Q: What does r²SCAN give for orthorhombic CaScNi2Si4 (space group #38)?
A: The worst-axis resistivity scaling figure of merit ρ_0 × λ is 25.8 ×10⁻¹⁶ Ω m².

Task: estimate the r²SCAN result for orthorhombic SrPdSn2 (space group #63).
Answer: worst-axis resistivity scaling figure of merit ρ_0 × λ 24.3 ×10⁻¹⁶ Ω m²

Q: What does r²SCAN give for tetragonal WMo14Cr (space group #123)?
A: The worst-axis resistivity scaling figure of merit ρ_0 × λ is 10.9 ×10⁻¹⁶ Ω m² and the transport spin polarization P_t is -35 %.

Q: What does r2SCAN+rVV10 give for tetragonal BaIn2Bi (space group #123)?
A: The worst-axis resistivity scaling figure of merit ρ_0 × λ is 16.2 ×10⁻¹⁶ Ω m².

Task: estimate the r2SCAN+U+rVV10 result for LiMn3Cl8 (space group C2/m).
Answer: worst-axis resistivity scaling figure of merit ρ_0 × λ 813 ×10⁻¹⁶ Ω m² and transport spin polarization P_t 100 %

Task: estimate the r²SCAN result for orthorhombic BaCu2S3 (space group #71).
Answer: worst-axis resistivity scaling figure of merit ρ_0 × λ 40.1 ×10⁻¹⁶ Ω m²

Q: What does r²SCAN give for Pd7GaTe2 (space group I4/mmm)?
A: The worst-axis resistivity scaling figure of merit ρ_0 × λ is 37.3 ×10⁻¹⁶ Ω m².

Q: What does r²SCAN give for Sr3AuSi2 (space group Pnma)?
A: The worst-axis resistivity scaling figure of merit ρ_0 × λ is 195 ×10⁻¹⁶ Ω m².

Q: What does r²SCAN give for tetragonal Ca2PdAu (space group #123)?
A: The worst-axis resistivity scaling figure of merit ρ_0 × λ is 16.0 ×10⁻¹⁶ Ω m².

Task: estimate the r²SCAN result for tetragonal Pd5Sn7 (space group #107).
Answer: worst-axis resistivity scaling figure of merit ρ_0 × λ 26.6 ×10⁻¹⁶ Ω m²

Q: What does r²SCAN give for monoclinic MgGa2Al3 (space group #12)?
A: The worst-axis resistivity scaling figure of merit ρ_0 × λ is 9.13 ×10⁻¹⁶ Ω m².

Q: What does r²SCAN give for monoclinic Y5S6 (space group #12)?
A: The worst-axis resistivity scaling figure of merit ρ_0 × λ is 23.3 ×10⁻¹⁶ Ω m².